We ran DFT-LDA on Cs$_3$Tl$_2$InO$_6$ [C2/m] (remark: doubtful: it includes the strain energy of another functional's geometry) and found that its ΔH$_{mix}$ relative to CsTlO$_2$ (R$\bar{3}$m) and CsInO$_2$ (R$\bar{3}$m) is 0.504 meV/atom.